Calculated properties

Nb3Si [Cmcm], compare: mixture; BEEF-vdW; E_f (BEEF-vdW) -0.403 eV atom⁻¹; standard deviation σ_BEEF of the formation energy E_f 0.113 eV atom⁻¹; spread in the energy relative to the mixture of competing phases 17 meV atom⁻¹; proportion of ensemble members predicting it to be more stable than the competing-phase mixture 0.0 %